Q: What does r²SCAN with independent particles and r²SCANh's gap, where absorption reaches 1 per μm give for ZnInGaSe₄ in I-4, tetragonal (gap: own, wavelength: 589, thickness: 500)?
A: The photon energy at which absorption reaches 1 per μm is 2.37 eV.